crystal & symmetry & functional & average DOS within approximately ±0.2 eV of the Fermi level [states/eV per atom] \\
\hline
HgAg4 & No. 71 & r2SCAN & 0.284 \\